Simulation summary

Crystal  Symmetry  System  Functional  Remark  Energy of substitution [eV]
zincblende scandium(III) nitride  -  Al(Sc) defect, sublattice concentration 1/16  r2SCAN  -  1.09
SnSi3Ge4  C2  Ga substituting for Si (site 3 of 3), 1 in 12  PET-OMAD-S (machine-learned potential)  -  -0.07
GeSiW  I4mm  Ga(Ge) defect, sublattice concentration 1/9  PBE  doubtful: it includes the strain energy of another functional's geometry  -0.22
MnB2 (manganese diboride)  P6/mmm  Hf(Mn) defect, sublattice concentration 1/8  PBE  doubtful: it includes the strain energy of another functional's geometry  -0.79
MoNbS8W2  Pmm2  Br(S) defect (next to 2 Mo and 1 W), sublattice concentration 1/32  r2SCAN+D3(BJ)  -  0.75
AcN (actinium mononitride)  P63mc  C(N) defect, sublattice concentration 1/24  PBEsol  -  3.66
GePdTi  P-62m  Sn(Ge) defect (next to 6 Pd and 3 Ti), sublattice concentration 1/9  PET-OMAD-S (machine-learned potential)  -  0.80
Cd2SSe  P3m1  Zn(Cd) defect (next to 1 S and 3 Se), sublattice concentration 1/16  PET-MAD-S 1.6+D3(BJ) (machine-learned potential)  -  -0.27